DFT results

- EuLi₂SiS₄ in I-42m, No. 121: r2SCAN+U, with Eu²⁺ and U = 5 eV position of the lowest empty 4f level by r2SCAN+U 10.7 eV, position of the highest filled 4f level by r2SCAN+U 0.1 eV
- Eu₄N₂HCl in R-3m, No. 166: r2SCAN+U, with Eu²⁺ and U = 5 eV position of the lowest empty 4f level by r2SCAN+U 10.5 eV, position of the highest filled 4f level by r2SCAN+U 0.7 eV
- EuI2 in P21/c: r2SCAN+U, with Eu²⁺ and U = 5 eV position of the lowest empty 4f level by r2SCAN+U 10.0 eV, position of the highest filled 4f level by r2SCAN+U -0.3 eV
- europium gallium aluminum sulfide EuGaAlS₄ in Ama2, No. 40: r2SCAN+U, with Eu²⁺ and U = 5 eV position of the lowest empty 4f level by r2SCAN+U 11.1 eV, position of the highest filled 4f level by r2SCAN+U 0.5 eV
- RbLaEuF6 in P-6: r2SCAN+U, with Eu²⁺ and U = 5 eV position of the lowest empty 4f level by r2SCAN+U 15.4 eV, position of the highest filled 4f level by r2SCAN+U 4.5 eV
- Eu2Pd5AuH in Pmmm: r2SCAN+U, with Eu²⁺ and U = 5 eV position of the lowest empty 4f level by r2SCAN+U 9.3 eV, position of the highest filled 4f level by r2SCAN+U -0.6 eV
- EuB₂O₃F₂ in P321, No. 150: r2SCAN+U, with Eu²⁺ and U = 5 eV position of the lowest empty 4f level by r2SCAN+U 13.4 eV, position of the highest filled 4f level by r2SCAN+U 2.6 eV
- strontium europium chloride SrEu₂Cl₆ in P-62m, No. 189: r2SCAN+U, with Eu²⁺ and U = 5 eV position of the lowest empty 4f level by r2SCAN+U 11.9 eV, position of the highest filled 4f level by r2SCAN+U 1.5 eV
- Eu₂GeO₄ in I4/mmm, No. 139: r2SCAN+U, with Eu²⁺ and U = 5 eV position of the lowest empty 4f level by r2SCAN+U 12.8 eV, position of the highest filled 4f level by r2SCAN+U 2.3 eV
- Eu₂PdTl intermetallic in P4/mmm, No. 123: r2SCAN+U, with Eu²⁺ and U = 5 eV position of the lowest empty 4f level by r2SCAN+U 8.7 eV, position of the highest filled 4f level by r2SCAN+U -1.7 eV
- EuYBrF4 in P4/nmm: r2SCAN+U, with Eu²⁺ and U = 5 eV position of the lowest empty 4f level by r2SCAN+U 12.8 eV, position of the highest filled 4f level by r2SCAN+U 2.1 eV
- Eu₂HF₄ in R-3m, No. 166: r2SCAN+U, with Eu²⁺ and U = 5 eV position of the lowest empty 4f level by r2SCAN+U 15.2 eV, position of the highest filled 4f level by r2SCAN+U 4.6 eV
- EuH₂B₂O₅ in Cm, No. 8: r2SCAN+U, with Eu²⁺ and U = 5 eV position of the lowest empty 4f level by r2SCAN+U 12.5 eV, position of the highest filled 4f level by r2SCAN+U 1.9 eV
- EuMgC₂O₆ in R32, No. 155: r2SCAN+U, with Eu²⁺ and U = 5 eV position of the lowest empty 4f level by r2SCAN+U 12.6 eV, position of the highest filled 4f level by r2SCAN+U 1.9 eV
- calcium europium telluride CaEu₂Te₃ in P6₃22, No. 182: r2SCAN+U, with Eu²⁺ and U = 5 eV position of the lowest empty 4f level by r2SCAN+U 9.3 eV, position of the highest filled 4f level by r2SCAN+U -1.0 eV
- barium europium aluminum oxide BaEuAl₄O₈ in P-31m, No. 162: r2SCAN+U, with Eu²⁺ and U = 5 eV position of the lowest empty 4f level by r2SCAN+U 13.3 eV, position of the highest filled 4f level by r2SCAN+U 2.6 eV
- ZrEuSiO₅ in C2/c, No. 15: r2SCAN+U, with Eu²⁺ and U = 5 eV position of the lowest empty 4f level by r2SCAN+U 13.3 eV, position of the highest filled 4f level by r2SCAN+U 2.6 eV
- calcium europium zirconium oxide CaEuZr₂O₆ in Pmn2₁, No. 31: r2SCAN+U, with Eu²⁺ and U = 5 eV position of the lowest empty 4f level by r2SCAN+U 13.2 eV, position of the highest filled 4f level by r2SCAN+U 2.5 eV
- europium beryllium fluoride EuBeF₄ in I4₁/a, No. 88: r2SCAN+U, with Eu²⁺ and U = 5 eV position of the lowest empty 4f level by r2SCAN+U 15.3 eV, position of the highest filled 4f level by r2SCAN+U 4.4 eV
- EuCN2 in I4/mcm: r2SCAN+U, with Eu²⁺ and U = 5 eV position of the lowest empty 4f level by r2SCAN+U 11.6 eV, position of the highest filled 4f level by r2SCAN+U 1.0 eV
- EuSiO₃ in P2₁2₁2₁, No. 19: r2SCAN+U, with Eu²⁺ and U = 5 eV position of the lowest empty 4f level by r2SCAN+U 13.3 eV, position of the highest filled 4f level by r2SCAN+U 2.6 eV
- Eu2H2(BH4)Cl in Cm: r2SCAN+U, with Eu²⁺ and U = 5 eV position of the lowest empty 4f level by r2SCAN+U 11.7 eV, position of the highest filled 4f level by r2SCAN+U 1.3 eV
- europium gallium chloride EuGaCl₃ in Cmcm, No. 63: r2SCAN+U, with Eu²⁺ and U = 5 eV position of the lowest empty 4f level by r2SCAN+U 11.0 eV, position of the highest filled 4f level by r2SCAN+U 0.5 eV
- Eu₃PI₃ in R-3c, No. 167: r2SCAN+U, with Eu²⁺ and U = 5 eV position of the lowest empty 4f level by r2SCAN+U 9.0 eV, position of the highest filled 4f level by r2SCAN+U -1.5 eV